Computed values

[PET-OMat-S+D3(BJ) (machine-learned potential)] K2HgBr2Cl2 [C2/m]: highest Γ-point phonon frequency of the simulation cell = 247.3 cm^-1